compound  system  method  remark  result
MoI<sub>4</sub> adsorbed on Mo(110) with an Si precoverage of 10.7 nm⁻²  surface cell area 1.12 nm²  r²SCAN+rVV10//rev-vdW-DF2  the same calculation in rev-vdW-DF2 missed its lab check on clean surfaces; an adsorbed state may be short-lived  adsorption energy E<sub>ads</sub> (negative = bound) -3.14 eV
Si-terminated NbSi<sub>2</sub>(10-12) with 15.6 Si per nm² preadsorbed plus adsorbed atomic Br  surface cell area 1.53 nm²  optB88-vdW//rev-vdW-DF2  the same calculation in rev-vdW-DF2 missed its lab check on clean surfaces; the surface itself rearranges; the layer rearranges into a lower form than its reference; an adsorbed state may be short-lived; the layer has a lower arrangement that the search missed; the layer is metastable  adsorption energy E<sub>ads</sub> (negative = bound) -3.24 eV; E<sub>ads</sub> − E<sub>ads</sub>(clean surface), positive if weaker -0.02 eV
aniline adsorbed on Cu(100), with half a layer of Cl in fourfold hollows (c(2×2))  not dissociated, surface concentration 0.99E14 cm-2  vdW-DF2  not checked against measurements; the slab relaxes otherwise than in r2SCAN+rVV10  adsorption energy (negative if bound) -0.74 eV
adsorbed CH<sub>3</sub>CH<sub>2</sub>OH on Ru(0001) bearing 1.3 preadsorbed 2,4-dimethylpentadienyl (dmpd) groups per nm²  1.59 nm² cell, dmpd: 2,4-dimethylpentadienyl  r²SCAN+rVV10//rev-vdW-DF2  the same calculation in rev-vdW-DF2 missed its lab check on clean surfaces  adsorption energy E<sub>ads</sub> (negative = bound) -0.86 eV
HCHO adsorbed on Ir(111) precovered with 7.8 Cl per nm²  1.03 nm² cell  optB88-vdW//rev-vdW-DF2  the same calculation in rev-vdW-DF2 missed its lab check on clean surfaces; the layer rearranges into a higher form than its reference, and a lower one may exist; an adsorbed state may be short-lived; the search may have missed a lower arrangement of the layer  adsorption energy E<sub>ads</sub> (negative = bound) -0.40 eV; E<sub>ads</sub> − E<sub>ads</sub>(clean surface), positive if weaker 0.64 eV
Hf(NEtMe)4 adsorbed on fluorinated rutile SnO2(110), with 4.7 terminal F and 4.7 bridging F per nm²  not dissociated, surface concentration 0.58E14 cm-2  RPBE-D3//r²SCAN+rVV10  not checked against measurements; a lower structure may have been missed; depends on the slab's thickness; at best metastable, as a reacted form is lower in r2SCAN+rVV10  adsorption energy (negative if bound) -3.22 eV
W(NtBu)2(NMe2)2 adsorbed on Si(100)-(2×1), with one F on each dimer atom  not dissociated, surface concentration 0.42E14 cm-2  ωB97M-V//r²SCAN+rVV10  not checked against measurements; at best metastable, as a reacted form is lower in r2SCAN+rVV10  adsorption energy (negative if bound) -1.14 eV
Ru(CO)4 adsorbed on Al-terminated RuAl(100) precovered with 14.9 Al per nm²  1.07 nm² cell  RPBE//rev-vdW-DF2  the same calculation in rev-vdW-DF2 missed its lab check on clean surfaces; the layer is metastable  adsorption energy E<sub>ads</sub> (negative = bound) -1.44 eV
SiI4 adsorbed on Si/Ti-terminated Ti5Si3(0001)  -  RPBE//rev-vdW-DF2  the same calculation in rev-vdW-DF2 missed its lab check; the program warned about an electronic state; some starts fell apart, so it may be short-lived  adsorption energy E<sub>ads</sub> (negative = bound) -0.86 eV; reaction energy to form it from the gases HI, SiH<sub>4</sub> and H<sub>2</sub> -3.18 eV
ClF<sub>3</sub> adsorbed on freestanding monolayer h-BN  not dissociated, surface concentration 0.74E14 cm-2  ωB97M-V//r²SCAN+rVV10  not checked against measurements  adsorption energy (negative if bound) -0.24 eV
CH3C(CH2)NH2 adsorbed on Pt(111)  -  optB88-vdW//rev-vdW-DF2  the same calculation in rev-vdW-DF2 missed its lab check  adsorption energy E<sub>ads</sub> (negative = bound) -1.98 eV; reaction energy to form it from the gases CH<sub>4</sub>, NH<sub>3</sub> and H<sub>2</sub> 1.23 eV
MeOH adsorbed on hydroxylated tetragonal SrTiO3(001), SrO-ended, with 3.3 OH that bridge two Sr and 3.3 lattice OH per nm²  not dissociated, surface concentration 0.83E14 cm-2  r²SCAN+rVV10  not checked against measurements; the real surface's reconstruction is left out; the surface is metastable, as it has a lower form  adsorption energy (negative if bound) -1.09 eV
MoF6 adsorbed on Si-terminated Mo3Si(110) precovered with 5.2 I per nm²  1.35 nm² cell  optB88-vdW//rev-vdW-DF2  the same calculation in rev-vdW-DF2 missed its lab check on clean surfaces  adsorption energy E<sub>ads</sub> (negative = bound) -1.88 eV; E<sub>ads</sub> − E<sub>ads</sub>(clean surface), positive if weaker 0.34 eV
SiH2Cl2 adsorbed on GaN(10-10), with one NH2 on each top Ga and one H on each top N  coverage 1.01 per nm², intact  r²SCAN+rVV10  not checked against measurements  adsorption energy (negative if bound) -1.24 eV
Rh(MeCp)(chd) adsorbed on Rh(211) precovered with 1.7 (MeCp) per nm²  1.78 nm² cell, chd: 1,3-cyclohexadiene  optB88-vdW//rev-vdW-DF2  the same calculation in rev-vdW-DF2 missed its lab check on clean surfaces; an adsorbed state may be short-lived; the layer has a lower arrangement that the search missed  adsorption energy E<sub>ads</sub> (negative = bound) -2.73 eV
dicobalt hexacarbonyl tert-butylacetylene adsorbed on bare InP(110)  not dissociated, surface concentration 0.68E14 cm-2  r²SCAN+rVV10  this method missed its lab check  adsorption energy (negative if bound) -0.92 eV